Simulation summary

Within DFT (PBE), WZr2MoSe8 (Pmm2) (remark: doubtful: it includes the strain energy of another functional's geometry) is found to have an E_mix (ref. WMo3Se8 and WZr3Se8, both Pmm2) of 48.47 meV atom⁻¹.